First-principles data

- interstitial O near the Si₄O₅N₂/Si(001) interface, 1.0 Å into the Si from interface 2, bonded to 2 Si at charge 0, Fermi level at the VBM of Si, against O2 molecules: DFT (r2SCAN) (remark: one site in one model; not checked against measurements) formation energy, charge state 0 -4.16 eV
- an interstitial O2 molecule in amorphous In-Zn oxide (In:Zn = 1:5), at a site beside a void where it rests at charge -1 as a superoxide ion, with O bonded to Zn at 2.11 Å, Zn at 2.12 Å, and O bonded to Zn at 2.22 Å, Fermi level at the conduction band minimum, against O2 gas: HSE06 (relaxed in HSE06) (remark: a learned potential made the glass; not checked against measurements, and a related check on crystals missed; without dispersion; one site in one model) formation energy of the defect in the -1 charge state 1.22 eV, formation energy of the defect in the -2 charge state 1.01 eV
- NH2 adsorbed on Mo(110) precovered with 10.7 F per nm², 1.12 nm² cell: optB88-vdW//rev-vdW-DF2 (remark: the same calculation in rev-vdW-DF2 missed its lab check on clean surfaces; the layer has a lower arrangement that the search missed) formation energy ΔE_f with respect to gaseous NH₃ and H₂ -1.19 eV, adsorption energy relative to that on the clean surface (positive = destabilized) 0.07 eV
- COOH* on Ru(0001) with C5H5 preadsorbed at 1.3 nm⁻², 1.59 nm² surface supercell: RPBE//rev-vdW-DF2 (remark: the same calculation in rev-vdW-DF2 missed its lab check on clean surfaces) ΔE_form with H₂O, CH₄ and H₂ gases as the energy reference 1.97 eV